Calculated properties

SCAN+rVV10 run on Ga2Pd2Sc (P-3m1, #164) finished: E_f = -0.8 eV atom⁻¹
r²SCAN run on Cu2CdSiS4 (I-42m) finished: E_f = -0.6 eV atom⁻¹
LDA run on Al4TaHf (F-43m, #216) finished: E_f = -0.3 eV atom⁻¹
r2SCAN+rVV10 run on BaCaW2O8 (I-4m2) finished: E_f = -2.8 eV atom⁻¹